Simulation summary

When copper at a Σ5 coincidence-site-lattice symmetric tilt boundary in fcc Al, (310) plane and [001] tilt axis (0.99 solute atoms/nm²) is calculated with r2SCAN (remark: this method missed its lab check), the minimum segregation energy over all sites, relative to the most stable bulk Al site (negative if bound) is -0.45 eV.